Simulation summary

Calculations on trigonal TaMoTiO<sub>6</sub> (No. 163) (uniaxial strain ∥ [11-20]: +1.5%) with r2SCAN meta-GGA yield a unit cell dimension c of 8.847 Å, a ρ of 6.860 g/cm3, a mean nearest-neighbor separation of 1.994 Å, a d<sub>min</sub>(Ta–first shell) of 1.988 Å, a maximum first-shell bond length around tantalum of 1.998 Å and an average Poisson strain of -0.537 %.
With HSE06 hybrid DFT, we obtain for chalcopyrite zinc germanium diarsenide (No. 122) (+1% biaxial strain parallel to (100)) a unit cell dimension c of 11.32 Å, a ρ of 5.204 g/cm3, a mean nearest-neighbor separation of 2.454 Å, a d<sub>min</sub>(As–first shell) of 2.447 Å, a maximum first-shell bond length around arsenic of 2.476 Å and a lattice strain perpendicular to the (100) planes of -0.899 %. Experimentally, unstrained ZnGeAs2 (I-42d) has a density of 5.26 g/cm³ (298 K, pycnometry). Experimentally, unstrained ZnGeAs2 (chalcopyrite, I-42d) has a = 5.67, c = 11.14 Å.
Calculations on tetragonal MnLiAs (No. 129) (+0.5% biaxial strain parallel to (100)) with DFT (PBEsol) yield a unit cell dimension c of 6.069 Å, a ρ of 4.510 g/cm3, a mean nearest-neighbor separation of 2.516 Å, a d<sub>min</sub>(Mn–first shell) of 2.471 Å, a maximum first-shell bond length around manganese of 2.475 Å and a lattice strain perpendicular to the (100) planes of -0.285 %. In the lab, unstrained MnLiAs (LiMnP type, P4/nmm) shows a density of 4.02 g/cm³ (measured density). In the lab, unstrained MnLiAs (P4/nmm) shows a = 4.263, c = 6.179 Å (neutron powder diffraction).
With r2SCAN meta-GGA, we obtain for hexagonal aluminium diboride (No. 191) (uniaxial strain ∥ [1-100]: +1%) a unit cell dimension c of 3.268 Å, a ρ of 3.153 g/cm3, a mean nearest-neighbor separation of 1.948 Å, a d<sub>min</sub>(B–first shell) of 1.732 Å, a maximum first-shell bond length around boron of 1.744 Å and an average Poisson strain of -0.065 %. In experiments on unstrained AlB2 (AlB2 type, P6/mmm), a = 3.006, c = 3.247 Å. In experiments on unstrained AlB2 (P6/mmm), the density is 3.19 g/cm³ (298 K).
Calculations on LaYScAlO6 (R3) (-0.5% uniaxial strain along [11-20]) with r2SCAN meta-GGA yield a unit cell dimension c of 13.64 Å, a ρ of 5.305 g/cm3, a mean nearest-neighbor separation of 2.020 Å, a d<sub>min</sub>(La–first shell) of 2.307 Å, a maximum first-shell bond length around lanthanum of 2.314 Å and an average Poisson strain of 0.148 %.
With r2SCAN meta-GGA, we obtain for C40 tantalum disilicide (No. 181) (uniaxial strain ∥ [11-20]: +1%) a unit cell dimension c of 6.546 Å, a ρ of 9.031 g/cm3, a mean nearest-neighbor separation of 2.567 Å, a d<sub>min</sub>(Ta–first shell) of 2.603 Å, a maximum first-shell bond length around tantalum of 2.854 Å and an average Poisson strain of -0.147 %. Experimentally, unstrained TaSi2 (CrSi2 type, hexagonal, P6222) has a = 4.782, c = 6.569 Å. Experimentally, unstrained TaSi2 (hexagonal, P6222) has a density of 9.14 g/cm³ (theoretical density).
Calculations on tetragonal Pd<sub>6</sub>PTe<sub>2</sub> (No. 107) with r2SCAN meta-GGA (remark: doubtful) yield a unit cell dimension c of 19.80 Å.
Calculations on tetragonal GaPtLaN (No. 129) (uniaxial strain ∥ [100]: +2.4%) with r2SCAN meta-GGA yield a unit cell dimension c of 8.903 Å, a ρ of 9.762 g/cm3, a mean nearest-neighbor separation of 2.170 Å, a d<sub>min</sub>(Ga–first shell) of 1.931 Å, a maximum first-shell bond length around gallium of 1.931 Å and an average Poisson strain of -0.858 %.
Calculations on HfCo6Ge6 (P6/mmm) (+0.8% biaxial strain in the (10-10) plane) with r2SCAN meta-GGA yield a unit cell dimension c of 7.741 Å, a ρ of 9.532 g/cm3, a mean nearest-neighbor separation of 2.441 Å, a d<sub>min</sub>(Co–first shell) of 2.409 Å, a maximum first-shell bond length around cobalt of 2.618 Å and a lattice strain perpendicular to the (10-10) planes of -0.513 %.
With HSE06 hybrid DFT, we obtain for tetragonal ordered Al<sub>2</sub>Sn<sub>0.5</sub>Ge<sub>0.5</sub>Te (No. 82) (uniaxial strain ∥ [110]: +1.2%) a unit cell dimension c of 12.20 Å, a ρ of 4.013 g/cm3, a mean nearest-neighbor separation of 2.562 Å, a d<sub>min</sub>(Ge–first shell) of 2.471 Å, a maximum first-shell bond length around germanium of 2.478 Å and an average Poisson strain of -0.283 %.
Calculations on rhombohedral H<sub>4</sub>GeNBr<sub>3</sub> (No. 146) with HSE06+D3 (remark: doubtful: two programs disagree under rev-vdW-DF2) yield a unit cell dimension c of 11.50 Å and an average Br-site bond length (2 nearest neighbors) of 2.477 Å.
With r2SCAN meta-GGA, we obtain for LaRhNiSnSb (P4/nmm) (-3% biaxial strain in the (100) plane) a unit cell dimension c of 10.18 Å, a ρ of 8.998 g/cm3, a mean nearest-neighbor separation of 2.646 Å, a d<sub>min</sub>(La–first shell) of 3.276 Å, a maximum first-shell bond length around lanthanum of 3.455 Å and a lattice strain perpendicular to the (100) planes of 2.681 %.
Calculations on hexagonal germanium carbide (No. 194) (uniaxial strain ∥ [0001]: -2.4%) with r²SCAN+rVV10 (remark: doubtful: two programs disagree under rev-vdW-DF2) yield a unit cell dimension c of 7.034 Å.
With r2SCAN meta-GGA, we obtain for rhombohedral V<sub>2</sub>HfC<sub>2</sub> (No. 166) (uniaxial strain ∥ [11-20]: -1.5%) a unit cell dimension c of 21.63 Å, a ρ of 8.806 g/cm3, a mean nearest-neighbor separation of 2.075 Å, a d<sub>min</sub>(V–first shell) of 2.025 Å, a maximum first-shell bond length around vanadium of 2.043 Å and an average Poisson strain of 0.311 %.
Calculations on cinnabar (mercuric sulfide) (+1.5% biaxial strain parallel to (11-20)) with HSE06+D3 yield a unit cell dimension c of 9.763 Å, a ρ of 7.424 g/cm3, a mean nearest-neighbor separation of 2.363 Å, a d<sub>min</sub>(Hg–first shell) of 2.363 Å, a maximum first-shell bond length around mercury of 2.364 Å and a lattice strain perpendicular to the (11-20) planes of -0.642 %. Experiment gives unstrained HgS (cinnabar, P3121) a = 4.146, c = 9.497 Å. Experiment gives unstrained HgS (red, hexagonal, P3121) a density of 8.17 g/cm³ (298 K).
Calculations on hexagonal barium ruthenium trioxide (No. 186) (-3% biaxial strain parallel to (10-10)) with r2SCAN meta-GGA yield a unit cell dimension c of 4.923 Å, a ρ of 6.819 g/cm3, a mean nearest-neighbor separation of 2.150 Å, a d<sub>min</sub>(O–first shell) of 1.984 Å, a maximum first-shell bond length around oxygen of 2.004 Å and a lattice strain perpendicular to the (10-10) planes of 1.901 %.
With r2SCAN meta-GGA, we obtain for trigonal MoTa<sub>2</sub>SiC<sub>4</sub> (No. 156) (remark: doubtful: two programs disagree under PBEsol) a unit cell dimension c of 11.12 Å.
Calculations on triclinic C<sub>14</sub>H<sub>10</sub>Ga<sub>2</sub>Cl<sub>4</sub>O<sub>4</sub> (No. 2) with r²SCAN+D3(BJ) (remark: doubtful: two programs disagree under rVV10) yield a unit cell dimension c of 8.442 Å.
Calculations on tetragonal GaZnMg<sub>4</sub> (No. 123) (uniaxial strain ∥ [100]: +3%) with r2SCAN meta-GGA yield a unit cell dimension c of 10.79 Å, a ρ of 3.271 g/cm3, a mean nearest-neighbor separation of 2.857 Å, a d<sub>min</sub>(Zn–first shell) of 2.841 Å, a maximum first-shell bond length around zinc of 2.841 Å and an average Poisson strain of -0.957 %.
Calculations on gamma-elemental nitrogen with r²SCAN+D3(BJ) (remark: doubtful) yield a unit cell dimension c of 5.004 Å and a mean nearest-neighbor separation of 1.107 Å.
Calculations on SrAu2S2 (P-3m1) with r2SCAN meta-GGA (remark: doubtful) yield a unit cell dimension c of 7.265 Å.
With r2SCAN meta-GGA, we obtain for hexagonal lutecium (No. 194) (uniaxial strain ∥ [11-20]: +1.5%) a unit cell dimension c of 5.439 Å, a ρ of 9.940 g/cm3, a mean nearest-neighbor separation of 3.396 Å, a d<sub>min</sub>(Lu–first shell) of 3.396 Å, a maximum first-shell bond length around lutetium of 3.557 Å and an average Poisson strain of -0.341 %. Experimentally, unstrained Lu (hcp, P63/mmc) has a = 3.5, c = 5.55 Å (298 K). Experimentally, unstrained Lu (hexagonal, P63/mmc) has a density of 9.84 g/cm³ (298 K).
With HSE06 hybrid DFT, we obtain for tetragonal NbGaBa<sub>2</sub>O<sub>6</sub> (No. 123) (uniaxial strain ∥ [100]: -0.8%) a unit cell dimension c of 8.199 Å, a ρ of 6.743 g/cm3, a mean nearest-neighbor separation of 2.129 Å, a d<sub>min</sub>(Ba–first shell) of 2.726 Å, a maximum first-shell bond length around barium of 3.009 Å and an average Poisson strain of 0.245 %.
Calculations on rhombohedral B<sub>2</sub>PAs (No. 160) (-2.4% biaxial strain parallel to (10-10)) with DFT (PBEsol) yield a unit cell dimension c of 15.73 Å, a ρ of 4.385 g/cm3, a mean nearest-neighbor separation of 1.948 Å, a d<sub>min</sub>(As–first shell) of 2.002 Å, a maximum first-shell bond length around arsenic of 2.036 Å and a lattice strain perpendicular to the (10-10) planes of 0.791 %.